trigonal CN2Nb2Ti (P-3m1); PET-OMat-S (machine-learned potential); lowest zone-centre optic mode frequency (negative when imaginary): 110.6 cm^-1
trigonal Cu2F6Sn (P-31m); GGA-PBE; lowest zone-centre optic mode frequency (negative when imaginary): 74.47 cm^-1
cubic ruthenium diselenide (Pa-3); r²SCAN; lowest zone-centre optic mode frequency (negative when imaginary): 139.3 cm^-1
rhombohedral ordered RuGe0.75Si0.25 (R3); GGA-PBEsol; lowest zone-centre optic mode frequency (negative when imaginary): 127.0 cm^-1
hexagonal lanthanum bromide; revPBE+D3; lowest zone-centre optic mode frequency (negative when imaginary): 73.85 cm^-1
ZrN (P63/mmc), +1.5% biaxial strain in the (0001) plane; GGA-PBEsol; lowest zone-centre optic mode frequency (negative when imaginary): 173.6 cm^-1
tetragonal O2PbSn (P4mm), biaxial ε∥ = +3.6%, (001) plane; LDA; lowest zone-centre optic mode frequency (negative when imaginary): 99.46 cm^-1
tetragonal O6PbSrZr2 (I-42m), biaxial ε∥ = -3%, (001) plane; GGA-PBEsol; lowest zone-centre optic mode frequency (negative when imaginary): -53.71 cm^-1